Calculated properties

crystal & space group & method & result \\
\hline
orthorhombic EuHF & Pnma & r2SCAN+U, with Eu²⁺ and U = 5 eV & position of the lowest unoccupied 4f level (r2SCAN+U) 12.2 eV; position of the highest occupied 4f level (r2SCAN+U) 1.6 eV \\
tetragonal BaHgAsF & P4/nmm & DFT (r2SCAN) & formation energy per atom -1.91 eV/atom \\